- trigonal Al₂B₆N₅P₃ [P3m1]: r2SCAN mean atomic volume 9 A^3/atom
- tetragonal GeSi₄ [I4₁/amd]: r2SCAN mean atomic volume 21 A^3/atom
- Fe3Si [Fm-3m], spins ferromagnetic: MS1 net magnetization 1.0 Bohr magnetons per atom; vs measured: Fe3Si (D0_3 (AlFe3 type), Fm-3m): saturation moment per atom 1.21 μB (6.5 K)
- BeHgZn2S4 [R3m]: PET-OMAD-S (machine-learned potential) elastic constant C44 21.90 GPa, Poisson's ratio (Voigt–Reuss–Hill average) 0.334, aggregate compressional wave velocity V_P 4.633 km/s, polycrystalline transverse sound velocity 2.313 km/s, θ_D from the mean sound velocity 288.4 K